Calculated properties

formula & space group & case & method & remark & result \\
\hline
triclinic ZnGa$_2$Te$_3$Se & P1, #1 & electrons as charge carriers & HSE06+SOC & - & thermopower S with 1e+18 carriers/cm³ at 900 K -525 μV K⁻¹; thermopower S with 1e+19 carriers/cm³ at 900 K -335 μV K⁻¹; thermopower S with 1e+20 carriers/cm³ at 900 K -190 μV K⁻¹; thermopower S with 1e+21 carriers/cm³ at 900 K -96 μV K⁻¹ \\
monoclinic Ca$_3$P$_3$N$_7$ & P2/c, #13 & valence-band holes & HSE06+SOC & - & thermopower S with 1e+18 carriers/cm³ at 900 K 756 μV K⁻¹; thermopower S with 1e+19 carriers/cm³ at 900 K 558 μV K⁻¹; thermopower S with 1e+20 carriers/cm³ at 900 K 359 μV K⁻¹; thermopower S with 1e+21 carriers/cm³ at 900 K 163 μV K⁻¹ \\
orthorhombic ordered Mg$_{2.5}$Zn$_{0.5}$N$_2$ & Pmmn, #59 & electrons as charge carriers & r²SCAN+SOC & - & thermopower S with 1e+18 carriers/cm³ at 900 K -427 μV K⁻¹; thermopower S with 1e+19 carriers/cm³ at 900 K -236 μV K⁻¹; thermopower S with 1e+20 carriers/cm³ at 900 K -87 μV K⁻¹ \\
monoclinic Bi$_3$AsTe$_3$ & P2$_1$/m, #11 & electrons as charge carriers & HSE06+SOC & - & thermopower S with 1e+18 carriers/cm³ at 900 K -114 μV K⁻¹; thermopower S with 1e+19 carriers/cm³ at 900 K -116 μV K⁻¹; thermopower S with 1e+20 carriers/cm³ at 900 K -130 μV K⁻¹; thermopower S with 1e+21 carriers/cm³ at 900 K -94 μV K⁻¹ \\
clinocervantite (SbO$_2$) & - & electrons as charge carriers & HSE06+SOC & - & thermopower S with 1e+18 carriers/cm³ at 900 K -655 μV K⁻¹; thermopower S with 1e+19 carriers/cm³ at 900 K -457 μV K⁻¹; thermopower S with 1e+20 carriers/cm³ at 900 K -261 μV K⁻¹; thermopower S with 1e+21 carriers/cm³ at 900 K -86 μV K⁻¹ \\
Ag2Ga2GeO6 & C2/m & holes & HSE06+SOC & - & thermopower S with 1e+18 carriers/cm³ at 900 K 747 μV K⁻¹; thermopower S with 1e+19 carriers/cm³ at 900 K 548 μV K⁻¹; thermopower S with 1e+20 carriers/cm³ at 900 K 350 μV K⁻¹; thermopower S with 1e+21 carriers/cm³ at 900 K 155 μV K⁻¹ \\
monoclinic Lu(SeO$_3$)F & P2$_1$/m, #11 & electrons as charge carriers & r²SCAN+SOC & - & thermopower S with 1e+18 carriers/cm³ at 900 K -716 μV K⁻¹; thermopower S with 1e+19 carriers/cm³ at 900 K -518 μV K⁻¹; thermopower S with 1e+20 carriers/cm³ at 900 K -322 μV K⁻¹; thermopower S with 1e+21 carriers/cm³ at 900 K -142 μV K⁻¹ \\
HfS2 & R-3m & holes & HSE06+SOC & - & thermopower S with 1e+18 carriers/cm³ at 900 K 714 μV K⁻¹; thermopower S with 1e+19 carriers/cm³ at 900 K 516 μV K⁻¹; thermopower S with 1e+20 carriers/cm³ at 900 K 318 μV K⁻¹; thermopower S with 1e+21 carriers/cm³ at 900 K 133 μV K⁻¹ \\
orthorhombic WO$_3$ & Pbcn, #60 & electrons as charge carriers & r²SCAN+SOC & - & thermopower S with 1e+18 carriers/cm³ at 900 K -646 μV K⁻¹; thermopower S with 1e+19 carriers/cm³ at 900 K -448 μV K⁻¹; thermopower S with 1e+20 carriers/cm³ at 900 K -253 μV K⁻¹; thermopower S with 1e+21 carriers/cm³ at 900 K -86 μV K⁻¹ \\
tetragonal YNiBC & P4/nmm, #129 & valence-band holes & r²SCAN+SOC & The undoped crystal's own electrons and holes change the coefficient by 10 μV/K or more up to 10²¹ per cm³ at 300 K, up to 10²¹ at 600 K and up to 10²¹ at 900 K, and the second set's often at heavier doping and lower temperature too. Those values, of which some even have their sign reversed, hang on the overlap, and on giving electrons and holes the same relaxation time. r2SCAN can close a real gap. HSE06 gives these bands no gap & thermopower S with 1e+18 carriers/cm³ at 900 K -13 μV K⁻¹; thermopower S with 1e+19 carriers/cm³ at 900 K -13 μV K⁻¹; thermopower S with 1e+20 carriers/cm³ at 900 K -13 μV K⁻¹; thermopower S with 1e+21 carriers/cm³ at 900 K -12 μV K⁻¹ \\
tetragonal AgIn$_2$AsS$_2$ & I-4m2, #119 & electrons as charge carriers & HSE06+SOC & - & thermopower S with 1e+18 carriers/cm³ at 900 K -348 μV K⁻¹; thermopower S with 1e+19 carriers/cm³ at 900 K -180 μV K⁻¹; thermopower S with 1e+20 carriers/cm³ at 900 K -67 μV K⁻¹ \\
tetragonal K$_2$ScSi$_4$O$_{10}$F & I4/m, #87 & valence-band holes & r²SCAN+SOC & - & thermopower S with 1e+18 carriers/cm³ at 900 K 767 μV K⁻¹; thermopower S with 1e+19 carriers/cm³ at 900 K 568 μV K⁻¹; thermopower S with 1e+20 carriers/cm³ at 900 K 370 μV K⁻¹; thermopower S with 1e+21 carriers/cm³ at 900 K 169 μV K⁻¹ \\
trigonal Nd$_2$O$_2$(CN$_2$) & P-3m1, #164 & valence-band holes & HSE06 & - & thermopower S with 1e+18 carriers/cm³ at 900 K 845 μV K⁻¹; thermopower S with 1e+19 carriers/cm³ at 900 K 646 μV K⁻¹; thermopower S with 1e+20 carriers/cm³ at 900 K 448 μV K⁻¹; thermopower S with 1e+21 carriers/cm³ at 900 K 252 μV K⁻¹ \\
CsCd(NO2)3 & R3 & electrons & HSE06+SOC & The electrons are so heavy that they may hop rather than move in bands, which the calculation assumes & thermopower S with 1e+18 carriers/cm³ at 900 K -897 μV K⁻¹; thermopower S with 1e+19 carriers/cm³ at 900 K -698 μV K⁻¹; thermopower S with 1e+20 carriers/cm³ at 900 K -500 μV K⁻¹; thermopower S with 1e+21 carriers/cm³ at 900 K -300 μV K⁻¹ \\
Hg3ZnS4 & P-43m & electrons & r²SCAN+SOC & The undoped crystal's own electrons and holes change the coefficient by 10 μV/K or more up to 10¹⁸ per cm³ at 600 K and up to 10¹⁸ at 900 K, and the second set's often at heavier doping and lower temperature too. Those values hang on the gap, and on giving electrons and holes the same relaxation time. r2SCAN usually makes a gap too narrow. HSE06 gives these bands a gap of 1.04 eV & thermopower S with 1e+18 carriers/cm³ at 900 K -167 μV K⁻¹; thermopower S with 1e+19 carriers/cm³ at 900 K -143 μV K⁻¹ \\
sulvanite-type Cu3TaS4 & P-43m & holes & r²SCAN+SOC & - & thermopower S with 1e+18 carriers/cm³ at 900 K 761 μV K⁻¹; thermopower S with 1e+19 carriers/cm³ at 900 K 563 μV K⁻¹; thermopower S with 1e+20 carriers/cm³ at 900 K 366 μV K⁻¹; thermopower S with 1e+21 carriers/cm³ at 900 K 183 μV K⁻¹ \\
orthorhombic K$_2$NiAs$_2$ & Cmcm, #63 & valence-band holes & HSE06+SOC & - & thermopower S with 1e+18 carriers/cm³ at 900 K 706 μV K⁻¹; thermopower S with 1e+19 carriers/cm³ at 900 K 553 μV K⁻¹; thermopower S with 1e+20 carriers/cm³ at 900 K 354 μV K⁻¹; thermopower S with 1e+21 carriers/cm³ at 900 K 150 μV K⁻¹ \\
trigonal La$_6$MgGe$_2$S$_{14}$ & P3, #143 & valence-band holes & r²SCAN+SOC & - & thermopower S with 1e+18 carriers/cm³ at 900 K 676 μV K⁻¹; thermopower S with 1e+19 carriers/cm³ at 900 K 478 μV K⁻¹; thermopower S with 1e+20 carriers/cm³ at 900 K 286 μV K⁻¹; thermopower S with 1e+21 carriers/cm³ at 900 K 122 μV K⁻¹ \\
monoclinic Mg$_2$Ge$_2$As$_3$P & C2, #5 & valence-band holes & r²SCAN+SOC & - & thermopower S with 1e+18 carriers/cm³ at 900 K 666 μV K⁻¹; thermopower S with 1e+19 carriers/cm³ at 900 K 470 μV K⁻¹; thermopower S with 1e+20 carriers/cm³ at 900 K 285 μV K⁻¹; thermopower S with 1e+21 carriers/cm³ at 900 K 135 μV K⁻¹ \\
half-Heusler ScNiSb & - & electrons as charge carriers & HSE06+SOC & - & thermopower S with 1e+18 carriers/cm³ at 900 K 11 μV K⁻¹; thermopower S with 1e+19 carriers/cm³ at 900 K -71 μV K⁻¹; thermopower S with 1e+20 carriers/cm³ at 900 K -283 μV K⁻¹; thermopower S with 1e+21 carriers/cm³ at 900 K -134 μV K⁻¹ \\
monoclinic Ag$_2$CdSiTe$_3$Se & Cm, #8 & electrons as charge carriers & r²SCAN+SOC & The undoped crystal's own electrons and holes change the coefficient by 10 μV/K or more up to 10¹⁸ per cm³ at 900 K, and the second set's often at heavier doping and lower temperature too. Those values hang on the gap, and on giving electrons and holes the same relaxation time. r2SCAN usually makes a gap too narrow. HSE06 gives these bands a gap of 1.01 eV & thermopower S with 1e+18 carriers/cm³ at 900 K -321 μV K⁻¹; thermopower S with 1e+19 carriers/cm³ at 900 K -238 μV K⁻¹; thermopower S with 1e+20 carriers/cm³ at 900 K -134 μV K⁻¹ \\
Cs2Se3 & Cmc21 & holes & HSE06+SOC & - & thermopower S with 1e+18 carriers/cm³ at 900 K 770 μV K⁻¹; thermopower S with 1e+19 carriers/cm³ at 900 K 577 μV K⁻¹; thermopower S with 1e+20 carriers/cm³ at 900 K 379 μV K⁻¹; thermopower S with 1e+21 carriers/cm³ at 900 K 178 μV K⁻¹ \\
Y3BiO6 & Cmc21 & holes & HSE06+SOC & - & thermopower S with 1e+18 carriers/cm³ at 900 K 699 μV K⁻¹; thermopower S with 1e+19 carriers/cm³ at 900 K 501 μV K⁻¹; thermopower S with 1e+20 carriers/cm³ at 900 K 305 μV K⁻¹; thermopower S with 1e+21 carriers/cm³ at 900 K 128 μV K⁻¹ \\
tetragonal Zr$_2$Ni$_2$GaSb & I-42d, #122 & electrons as charge carriers & HSE06+SOC & - & thermopower S with 1e+18 carriers/cm³ at 900 K -273 μV K⁻¹; thermopower S with 1e+19 carriers/cm³ at 900 K -409 μV K⁻¹; thermopower S with 1e+20 carriers/cm³ at 900 K -282 μV K⁻¹; thermopower S with 1e+21 carriers/cm³ at 900 K -111 μV K⁻¹ \\
tetragonal CuInSiTe$_4$ & I-4, #82 & electrons as charge carriers & r²SCAN+SOC & The undoped crystal's own electrons and holes change the coefficient by 10 μV/K or more up to 10¹⁸ per cm³ at 900 K, and the second set's often at heavier doping and lower temperature too. Those values hang on the gap, and on giving electrons and holes the same relaxation time. r2SCAN usually makes a gap too narrow. HSE06 gives these bands a gap of 1.51 eV & thermopower S with 1e+18 carriers/cm³ at 900 K -664 μV K⁻¹; thermopower S with 1e+19 carriers/cm³ at 900 K -497 μV K⁻¹; thermopower S with 1e+20 carriers/cm³ at 900 K -303 μV K⁻¹; thermopower S with 1e+21 carriers/cm³ at 900 K -136 μV K⁻¹ \\
orthorhombic Sm(OH)$_2$Cl & Pnma, #62 & electrons as charge carriers & r²SCAN+SOC & - & thermopower S with 1e+18 carriers/cm³ at 900 K -647 μV K⁻¹; thermopower S with 1e+19 carriers/cm³ at 900 K -449 μV K⁻¹; thermopower S with 1e+20 carriers/cm³ at 900 K -256 μV K⁻¹; thermopower S with 1e+21 carriers/cm³ at 900 K -98 μV K⁻¹ \\
beta-Al$_2$TiO$_5$ & Cmcm, #63 & electrons as charge carriers & r²SCAN+SOC & - & thermopower S with 1e+18 carriers/cm³ at 900 K -805 μV K⁻¹; thermopower S with 1e+19 carriers/cm³ at 900 K -607 μV K⁻¹; thermopower S with 1e+20 carriers/cm³ at 900 K -410 μV K⁻¹; thermopower S with 1e+21 carriers/cm³ at 900 K -224 μV K⁻¹ \\
Sr2Cu2ZnO2S2 & I4/mmm & electrons & HSE06+SOC & - & thermopower S with 1e+18 carriers/cm³ at 900 K -456 μV K⁻¹; thermopower S with 1e+19 carriers/cm³ at 900 K -262 μV K⁻¹; thermopower S with 1e+20 carriers/cm³ at 900 K -101 μV K⁻¹ \\
monoclinic Sr$_3$Al$_2$As$_4$ & C2/c, #15 & electrons as charge carriers & r²SCAN+SOC & - & thermopower S with 1e+18 carriers/cm³ at 900 K -698 μV K⁻¹; thermopower S with 1e+19 carriers/cm³ at 900 K -501 μV K⁻¹; thermopower S with 1e+20 carriers/cm³ at 900 K -308 μV K⁻¹; thermopower S with 1e+21 carriers/cm³ at 900 K -136 μV K⁻¹ \\
cubic ordered GaAs$_{0.25}$P$_{0.75}$ & P-43m, #215 & electrons as charge carriers & r²SCAN+SOC & - & thermopower S with 1e+18 carriers/cm³ at 900 K -629 μV K⁻¹; thermopower S with 1e+19 carriers/cm³ at 900 K -436 μV K⁻¹; thermopower S with 1e+20 carriers/cm³ at 900 K -273 μV K⁻¹; thermopower S with 1e+21 carriers/cm³ at 900 K -149 μV K⁻¹ \\
tetragonal CuGaI$_4$ & I-4, #82 & valence-band holes & HSE06+SOC & - & thermopower S with 1e+18 carriers/cm³ at 900 K 701 μV K⁻¹; thermopower S with 1e+19 carriers/cm³ at 900 K 503 μV K⁻¹; thermopower S with 1e+20 carriers/cm³ at 900 K 308 μV K⁻¹; thermopower S with 1e+21 carriers/cm³ at 900 K 132 μV K⁻¹ \\
monoclinic KSeO$_2$F & P2$_1$/m, #11 & valence-band holes & r²SCAN+SOC & - & thermopower S with 1e+18 carriers/cm³ at 900 K 815 μV K⁻¹; thermopower S with 1e+19 carriers/cm³ at 900 K 617 μV K⁻¹; thermopower S with 1e+20 carriers/cm³ at 900 K 419 μV K⁻¹; thermopower S with 1e+21 carriers/cm³ at 900 K 222 μV K⁻¹ \\